oxygen vacancy with 2 incorporated hydrogen atoms near the interface of amorphous HfO2 on amorphous In3GaZn2O8, at a depth of 0.0 Å in amorphous HfO2 from interface 2
functional: TASK
remark: one site in one model; one charge is only metastable; the glass itself may hold the carrier; includes a wider rearrangement of the stack; the same calculation in HSE06 missed its lab check
transition level above valence band of amorphous In3GaZn2O8 (+2/0): 2.59 eV

Al on In's site near the interface of amorphous Al2O3 on amorphous In3GaZn2O8, 2.3 Å into the amorphous In3GaZn2O8 from interface 1
functional: HSE06 hybrid DFT
remark: one site in one model; a metastable level; this method missed its lab check
transition level above valence band of amorphous In3GaZn2O8 (+2/+1): 1.16 eV